DFT results

formula; symmetry; case; functional; remark; result
(101) surface of α-cristobalite SiO2 with a single-silanol density of 4.9 nm⁻²; -; "etch step (*NH)(*O)2SiF + HF(g) + NH3(g) → (*NH)(*O)SiF2 + *OH + NH3(g) (HF breaking the Si-O back bond, with NH3 as the proton's relay; NH in place of one of the site's O neighbours), 1.63 nm² cell"; r2SCAN+rVV10; "a lower adsorbed state, with the proton already passed, may exist; the saddle may be that of another motion"; zero-point energy correction to the barrier relative to the adsorbed reactant 0.01 eV
pristine monoclinic ZrO2(-111); -; "surface Zr atom (bonded to 6 O, and to O of the adsorbate; 1.3 Å below the adsorbate-free surface's top heavy atom; one of 2 alike) beside reacted acetic acid (split into C2H3O2 (on Zr) and H (on O)), coverage 0.75 per nm²"; PBEsol ΔSCF on r2SCAN+rVV10 geometries; "its lab check passed, but had no case like this; its calibration, in a metal, may not carry over; other products may be lower; less sure for a transition metal in a compound"; EB(Zr 3d5/2) (adsorbate-free surface E_vac = 0, calibrated to one experimental line) 186.51 eV
an isolated pair of neutral Ge and Ba atoms; -; lowest electronic state found, head-on collision, by centre-of-mass energy; scalar-relativistic ωB97M-V; not checked against measurements; "minimum interatomic separation R_min in a collision at 1 eV 2.162 angstrom; minimum interatomic separation R_min in a collision at 3 eV 2.005 angstrom; minimum interatomic separation R_min in a collision at 10 eV 1.758 angstrom; minimum interatomic separation R_min in a collision at 30 eV 1.492 angstrom; minimum interatomic separation R_min in a collision at 100 eV 1.181 angstrom; minimum interatomic separation R_min in a collision at 300 eV 0.912 angstrom"
(-111)-oriented monoclinic HfO2 after surface hydroxylation (2.3 × 10¹⁴ terminal and 2.3 × 10¹⁴ bridging OH groups/cm²); -; "surface Hf atom (bonded to 6 O, and to Cl of the adsorbate; 1.8 Å below the adsorbate-free surface's top heavy atom; one of 3 alike) beside the adsorbed product of the step O-H* + MoCl5 → O-MoCl4* + HCl, coverage 0.76 per nm²"; r2SCAN+rVV10; the product may have lower forms; "length of the shortest hafnium–oxygen bond 2.02 angstrom; Hf-O bond length (max) 2.31 angstrom; r(Hf_surf–Cl_ads) 2.81 angstrom"
gaseous [VEt4]2; -; -; ωB97M-V//PBE0-D3(BJ); "spin-contaminated; a ground state's spin is unsure; a species has a lower, rearranged form"; ground-state 2S+1 1
H-covered Si(110); -; "reaction BCl3(g) + H* → BCl2* + HCl(g) (exchange with a surface group; the two bonds swap partners) at a surface Si atom, 1.25 nm² cell"; r2SCAN+rVV10; not checked against measurements; "activation energy with respect to the adsorbed reactant 1.92 eV; energy of the transition state above the separated reactants 1.65 eV; Eb,rev referenced to the adsorbed products 0.95 eV; maximum uphill energy along the full pathway through desorption, from any state to any later one 1.92 eV"
KIn4; I4/mmm; r2SCAN structure; PBEsol; -; "G/A (ballistic) across (001) 0.203 ×10¹⁵ S/m²; G/A (ballistic) across (100) 0.407 ×10¹⁵ S/m²; G/A (ballistic) across (110) 0.389 ×10¹⁵ S/m²; G/A (ballistic) across (101) 0.390 ×10¹⁵ S/m²; G/A (ballistic) across (111) 0.378 ×10¹⁵ S/m²"
Au (gold); Fm-3m, No. 225; substitutional phosphorus atom; r2SCAN; not checked against measurements; relative formation energy of P (most stable site = 0) 0.00 eV
N on O's site in amorphous InGaZnO4; -; at an O site originally bonded to Ga at 1.89 Å, Ga at 1.89 Å, In at 2.20 Å; HSE06; "a learned potential made the glass; not checked against measurements, and a related check on crystals missed; one site in one model"; "ΔE_rxn of O vacancy filling (½N2 reference, charge 0 → -1, EF = EC, negative when favored) 0.00 eV; ΔE_rxn of O vacancy filling (½N2 reference, charge +2 → -1, EF = EC, negative when favored) 0.81 eV"
4H-SiC; P63mc; Gd on Si's site, on the 2a site with 4 C neighbours at a mean 1.88 Å; DD-RSH-CAM; -; "distance between Gd and its nearest neighbor C in the +1 charge state 2.25 angstrom; Δr(Gd) from the lattice site, q = +1 0.24 angstrom; distance between Gd and its nearest neighbor C in the 0 charge state 2.23 angstrom; Δr(Gd) from the lattice site, q = 0 0.18 angstrom; distance between Gd and its nearest neighbor C in the -1 charge state 2.24 angstrom; Δr(Gd) from the lattice site, q = -1 0.06 angstrom"
Σ5 (310)[001] symmetric tilt coincidence-site-lattice boundary in CsCl-type RhAl with W occupying the Al site; -; one solute atom per 0.84 nm²; RPBE; not checked against measurements; Rice-Wang change in cleavage work per impurity atom (negative when embrittling), impurity at its minimum-energy site on either cleaved surface 0.00 eV
reaction RuF* → Ru* + F* on Ru(0001) precovered with 9.8 NH per nm²; -; 1.02 nm² cell; harmonic transition-state theory on rev-vdW-DF2; "this method missed its lab check on clean surfaces' barriers; the layer rearranges into a higher form than its reference, and a lower one may exist; the barrier may be too high, as the path starts above the reactants' lowest state"; common logarithm of the rate constant of the back reaction in s⁻¹ per site, at 300 °C and unit coverages 6.8
HfZrO4; Pc; Al on Hf's site next to interstitial H, an ordered alloy, in its lowest form at each charge; HSE06; not checked against measurements; "transition level ε(0/2-) measured from the VBM 4.41 eV; shift per unit pressure of the (0/-2) defect level measured from the valence band edge, ET − EV 7 meV/GPa; pressure coefficient of the depth of the (0/-2) charge transition level below the conduction band edge 4 meV/GPa"
Zn-site-doped ZnO (P63mc, [Ga]/([Ga]+[Zn]) = 2.78%, N_Ga = 1.2×10²¹ cm⁻³); -; periodic array of neutral dopants, at the undoped r2SCAN lattice, no spin-orbit coupling; HSE06 on r2SCAN geometries; this method missed its lab check; "optical effective mass for E ∥ c (pure host, rigid bands, equal electron count) 0.435 m₀; conductivity effective mass perpendicular to c (pristine host, rigid-band model, same electron density) 0.453 m₀"
substitutional S on the Co site at the Σ3 (112)[1-10] symmetric tilt grain boundary in CoSi2 (fluorite structure); -; substituting on the most open Co site, one solute atom per 1.04 nm²; r2SCAN; not checked against measurements; E_seg relative to a substitutional site in bulk CoSi2 (negative if bound) 0.16 eV
HfI4 adsorbed on the clean α-Al2O3(0001) surface; -; coverage 0.73 per nm², intact; r2SCAN+rVV10; at best metastable, as a reacted form is lower in r2SCAN+rVV10; "q_ads (Bader, net) -0.21 e; vacuum level shift ΔE_vac due to adsorption 0.52 eV"
O vacancy near the interface of SiO2 on relaxed Si0.25Ge0.75(001); -; 0.1 Å into the Si0.25Ge0.75 from interface 1, total charge 0, reaction: Si-Si + H2 → Si-H + H-Si; HSE06 + transition-state theory with a kT/h prefactor; "one path at one site in one model; the reactants have a lower arrangement; not checked against measurements"; "log10 of the forward rate constant (s⁻¹) from the ZPE-corrected barrier at 125 °C -6.4; log10 of the forward rate constant (s⁻¹) from the ZPE-corrected barrier at 400 °C 1.7"
the reaction SiCl3CH3* → SiCl2CH3* + Cl* on Si-terminated MnP-type RhSi(011) (axes b < a < c); -; -; optB88-vdW//rev-vdW-DF2; the same calculation in rev-vdW-DF2 missed its lab check; "activation energy from the adsorbed reactant 1.09 eV; apparent activation energy relative to the gas-phase reactant 0.50 eV"
bare Al(111); -; band of the Al-Cl stretch of Cl bonded to Al (one mode per cell) at the reacting site after the step MoOCl4 → MoOCl3* + Cl*, 1.1 nm² cell; rev-vdW-DF2; the product may have lower forms; mean length of the bonds involved in the stretch 2.187 angstrom
GaN (gallium nitride); -; interstitial tungsten atom, net spin 2 μB at charge +2 and 1 μB at charge +1, in a metastable form at charge +1; r2SCAN; "from an extrapolated curve; such values missed their lab check"; "Franck–Condon energy EFC in final charge state +1, from the ground-state geometry of initial charge state +2 0.49 eV; Huang–Rhys S of the final charge state +1 after a vertical transition at the geometry of charge state +2 16"
gas-phase dissociative ionization e⁻ + GeCp(OH) → Ge(OH)⁺ + Cp + 2 e⁻; -; -; r2SCAN-D4//ωB97X-D3(BJ); not checked against measurements; reaction threshold energy from thermochemistry at 0 K 9.72 eV
monoclinic (P21/c) ZrO2 with Si on 6.25% of the cation sites; -; clamped to the polar phase's (111) plane at 0% biaxial strain, in its own lowest orientation, one quasi-random Zr30Si2O64 cell; r2SCAN+rVV10; the monoclinic phase is strongly distorted; "Bader charge of Si (average) 3.29 e; Bader charge of Zr (average) 2.69 e; Bader charge of O (average) -1.36 e"
wurtzite AlN with Zn on 16.7% of the cation sites and Si on 16.7% of the cation sites; -; (0001) film at +3% biaxial strain, one quasi-random Al32Zn8Si8N48 cell, single domain; r2SCAN+rVV10; not checked against measurements; "elastic constant C11 329 GPa; elastic constant C12 93 GPa; elastic constant C13 101 GPa; elastic constant C33 311 GPa; elastic constant C44 117 GPa"
gas-phase TaO2Cl fragmenting into TaO2 and atomic chlorine; -; -; r2SCAN-D4//ωB97X-D3(BJ); not checked against measurements; dissociation energy at 0 K 4.58 eV